Crystal  Space group  Functional  Result
Li2Sr2PSb  P-6m2, #187  DD-r2SCANH  computed minimum direct energy gap 2.047 eV
Hf2TaNbGe2  Immm, #71  HISS  computed E_gap 0.00 eV